Computed values

r2SCAN run on cubic Ru₂GaAl (No. 225), same cell size and shape as Co₂GaAl finished: density of states N(E) averaged over approximately EF ± 0.2 eV = 0.632 states/eV per atom, avg. Fermi velocity vF = 6.191 10⁵ m/s
GW (G0W0@PBEsol) run on L10 iron platinum, at 12 gigapascals finished: density of states N(E) averaged over approximately EF ± 0.2 eV = 0.646 states/eV per atom, degree of spin polarisation around EF = -46.12 %
BLYP run on tetragonal Au₅SiP (No. 123) finished: density of states N(E) averaged over approximately EF ± 0.2 eV = 0.290 states/eV per atom
PBEsol run on orthorhombic tungsten carbide (No. 63), same cell size and shape as WB finished: density of states N(E) averaged over approximately EF ± 0.2 eV = 0.453 states/eV per atom, avg. Fermi velocity vF = 6.111 10⁵ m/s
r²SCAN+D3(BJ) run on tetragonal ZnLa₂N₂ (No. 139), same cell size and shape as MgLa₂N₂ finished: density of states N(E) averaged over approximately EF ± 0.2 eV = 0.278 states/eV per atom
HISS run on cubic ZrTiMoLi (No. 216) finished: density of states N(E) averaged over approximately EF ± 0.2 eV = 0.578 states/eV per atom, avg. Fermi velocity vF = 4.234 10⁵ m/s
HSE12s+SOC run on tetragonal Sc₂HfCu (No. 123), under uniaxial strain of +1% in the [001] direction finished: density of states N(E) averaged over approximately EF ± 0.2 eV = 0.919 states/eV per atom, avg. Fermi velocity vF = 2.776 10⁵ m/s, elastic strain energy = 0.809 meV atom⁻¹, uniaxial stress σ (positive in tension) = 1.049 GPa
LDA run on trigonal Ga₄NAs₂P (No. 156) finished: density of states N(E) averaged over approximately EF ± 0.2 eV = 0.076 states/eV per atom
HSE06+D3(BJ) run on hexagonal vanadium diselenide (No. 194), same cell size and shape as VS₂ finished: density of states N(E) averaged over approximately EF ± 0.2 eV = 0.102 states/eV per atom, degree of spin polarisation around EF = -16.61 %, maximum site-projected spin moment = 1.000 μB
PBEsol run on hexagonal SrPdP (No. 187) finished: density of states N(E) averaged over approximately EF ± 0.2 eV = 0.424 states/eV per atom, avg. Fermi velocity vF = 6.419 10⁵ m/s, arithmetic mean of the Voigt and Reuss shear moduli = 36.74 GPa, aggregate Young's modulus Y (VRH) = 96.00 GPa, stiffness matrix element C11 = 163.6 GPa, stiffness matrix element C12 = 90.47 GPa
MS1 run on ZnScSe2 (P4/mmm) finished: density of states N(E) averaged over approximately EF ± 0.2 eV = 0.402 states/eV per atom, avg. Fermi velocity vF = 6.535 10⁵ m/s
optB86b-vdW run on tetragonal Y₄NiCu₃ (No. 123), same cell size and shape as Sc₄NiCu₃ finished: density of states N(E) averaged over approximately EF ± 0.2 eV = 0.629 states/eV per atom
r²SCAN+SOC run on tetragonal CaAl₂GaSi (No. 107) finished: density of states N(E) averaged over approximately EF ± 0.2 eV = 0.416 states/eV per atom
AM05 run on Ti2SeS (Imma), on the lattice of Zr2SeS (remark: doubtful) finished: density of states N(E) averaged over approximately EF ± 0.2 eV = 1.022 states/eV per atom
r²SCAN+D3(BJ) run on monoclinic Mo₂ReSSe₅ (No. 8), -1.6% (001) biaxial strain finished: density of states N(E) averaged over approximately EF ± 0.2 eV = 0.437 states/eV per atom, elastic strain energy = 5.047 meV atom⁻¹, average of the two in-plane principal stresses (tension taken as positive) = -2.627 GPa
PBEsol run on tetragonal FePt₂Ni (No. 123), -0.5% (001) biaxial strain finished: density of states N(E) averaged over approximately EF ± 0.2 eV = 0.899 states/eV per atom, avg. Fermi velocity vF = 3.233 10⁵ m/s, degree of spin polarisation around EF = -54.09 %, maximum site-projected spin moment = 3.159 μB, elastic strain energy = 0.752 meV atom⁻¹, average of the two in-plane principal stresses (tension taken as positive) = -1.755 GPa
r2SCAN run on orthorhombic NiAu₂CuSn₂ (No. 71), at 16 gigapascals finished: density of states N(E) averaged over approximately EF ± 0.2 eV = 0.353 states/eV per atom
r²SCAN+SOC run on tetragonal Ta₅Rh (No. 123), +2% biaxial (001) strain at constant perpendicular cell length finished: density of states N(E) averaged over approximately EF ± 0.2 eV = 0.833 states/eV per atom, elastic strain energy = 20.80 meV atom⁻¹, average of the two in-plane principal stresses (tension taken as positive) = 9.110 GPa
OFR2 run on In3GaPSb3 (R3m), at 0.5 GPa finished: density of states N(E) averaged over approximately EF ± 0.2 eV = 0.037 states/eV per atom
HSE06 run on SrMgCu2Ag2 (P-3m1) finished: density of states N(E) averaged over approximately EF ± 0.2 eV = 0.328 states/eV per atom, arithmetic mean of the Voigt and Reuss shear moduli = 16.51 GPa, aggregate Young's modulus Y (VRH) = 44.59 GPa, stiffness matrix element C11 = 86.61 GPa, stiffness matrix element C12 = 62.10 GPa, stiffness matrix element C13 = 23.08 GPa
vdW-DF-cx run on trigonal TiMoSSe₃ (No. 156), -0.8% (0001) biaxial strain finished: density of states N(E) averaged over approximately EF ± 0.2 eV = 0.294 states/eV per atom
PBEsol run on ScRuNiGa (F-43m), on the lattice of ScRuNiAl finished: density of states N(E) averaged over approximately EF ± 0.2 eV = 0.273 states/eV per atom, avg. Fermi velocity vF = 3.818 10⁵ m/s, maximum site-projected spin moment = 0.000 μB
HSEsol run on tetragonal Mo₆IrCu (No. 123) finished: density of states N(E) averaged over approximately EF ± 0.2 eV = 0.625 states/eV per atom
r2SCAN run on tetragonal ZrTaW₂Ge₂ (No. 99) finished: density of states N(E) averaged over approximately EF ± 0.2 eV = 0.645 states/eV per atom